We ran PBE on ordered In0.5Al0.5N in Cm, no. 8 (biaxially strained by +0.8% in the (001) plane) and found that its hole mass (harmonic mean over directions) is 0.499 m_e. When Zn3SSeTe in P3m1 is calculated with PBE, the hole mass (harmonic mean over directions) is 0.209 m_e, the shear modulus (Hill average) is 26.19 GPa, the Young's modulus (Hill average) is 67.62 GPa, the elastic constant C11 is 93.72 GPa and the elastic constant C12 is 35.18 GPa. When ordered RbCl0.6Br0.4 in Immm, no. 71 (biaxially strained by +0.5% in the (001) plane) is calculated with optB88-vdW (remark: doubtful), the hole mass (harmonic mean over directions) is 1.937 m_e. When CuMn2BiSe4 in Cm, no. 8 (+2% [010] uniaxial strain, lateral dimensions fixed) is calculated with PBEsol, the hole mass (harmonic mean over directions) is 1.257 m_e, the largest spin moment on one atom is 3.906 μB, the energy relative to the unstrained cell is 2.003 meV/atom and the uniaxial stress, positive in tension is 1.402 GPa. When ordered MgS0.5Te0.5 in P4/mmm, no. 123 (8 GPa) is calculated with r2SCAN (remark: doubtful), the hole mass (harmonic mean over directions) is 0.385 m_e. We ran PBEsol on Ga4N3F3 in C2, no. 5 and found that its hole mass (harmonic mean over directions) is 1.202 m_e. When KBaTiBiO6 in F-43m (at 12 GPa) is calculated with revPBE, the hole mass (harmonic mean over directions) is 1.249 m_e. We ran GLLB-SC on Zn3S2Se in P3m1, no. 156 (biaxially strained by -1.2% in the (11-20) plane) and found that its hole mass (harmonic mean over directions) is 0.395 m_e. When BaPbHf2O6 in P4/mmm, no. 123 (-2.4% equibiaxial strain in (001), other strain components zero) is calculated with PBEsol, the hole mass (harmonic mean over directions) is 0.503 m_e, the energy relative to the unstrained cell is 25.24 meV/atom and the mean in-plane stress, positive in tension is -12.40 GPa. As measured, CdTe (zincblende, F-43m) has a hole mass of 0.63 m_e (300 K). When wurtzite CdTe in P6_3mc, no. 186 is calculated with PW91, the hole mass (harmonic mean over directions) is 0.161 m_e. When P2S5 in Fdd2, no. 43 is calculated with PBEsol (remark: doubtful), the hole mass (harmonic mean over directions) is 1.278 m_e. When GeTiO3 in Amm2, no. 38 is calculated with r2SCAN, the hole mass (harmonic mean over directions) is 0.695 m_e. When SnSi2O6 in C222, no. 21 (+3% equibiaxial strain in (100), other strain components zero) is calculated with PW91 (remark: doubtful), the hole mass (harmonic mean over directions) is 2.271 m_e. We ran PBEsol on ordered In0.6Al0.4As in Imm2, no. 44 and found that its hole mass (harmonic mean over directions) is 0.082 m_e, its shear modulus (Hill average) is 31.27 GPa, its Young's modulus (Hill average) is 80.30 GPa, its Poisson's ratio (Hill average) is 0.284 and its Vickers hardness (empirical estimate) is 4.722 GPa. When a sheet of WMoSe3Te (-0.75% uniaxial strain in its plane, at right angles to a shortest lattice vector) is calculated with PBE, the hole mass (harmonic mean over directions) is 0.579 m_e, the energy relative to the unstrained cell is 0.664 meV/atom and the uniaxial stress, positive in tension is -0.772 N/m. When Ag3Cu3N2 in P-4m2, no. 115 (-1.5% [110] uniaxial strain) is calculated with LDA, the hole mass (harmonic mean over directions) is 0.249 m_e.